MACE-MPA-0 (machine-learned potential) run on Cu2NiI4 (I-42m) finished: Debye characteristic temperature from elastic data = 137.9 K
DFT-PBEsol run on BaHfAs2O8 (C2/m) finished: Debye characteristic temperature from elastic data = 327.3 K
DFT-PBEsol run on Zn2TaSi (P4/mmm) finished: Debye characteristic temperature from elastic data = 345.4 K
DFT (LDA) run on NiAsTe (Pmn21) finished: Debye characteristic temperature from elastic data = 311.5 K
DFT-PBEsol run on NbZrLa2Ge2 (Immm) finished: Debye characteristic temperature from elastic data = 232.4 K
DFT-PBEsol run on PtSrSO6 (P312) finished: Debye characteristic temperature from elastic data = 426.9 K
DFT-PBEsol run on Rh5Ge3 (Cmmm) finished: Debye characteristic temperature from elastic data = 402.8 K
DFT-PBEsol run on CdGeAs2 (P-4m2) finished: Debye characteristic temperature from elastic data = 227.7 K [experimental value: CdGeAs2 (chalcopyrite, I-42d): Debye temperature = 240.9 K (calorimetric, extrapolated to 0 K)]
DFT-PBEsol run on TiLi2Na2O4 (C2/m) finished: Debye characteristic temperature from elastic data = 621.5 K
HISS run on Zn2HgMgSe4 (P-4m2) finished: Debye characteristic temperature from elastic data = 233.9 K
DFT-PBEsol run on Ga4PAsSb2 (Amm2) finished: Debye characteristic temperature from elastic data = 294.8 K
DFT-PBEsol run on Zn2CdSeTe2 (I-4m2) finished: Debye characteristic temperature from elastic data = 208.3 K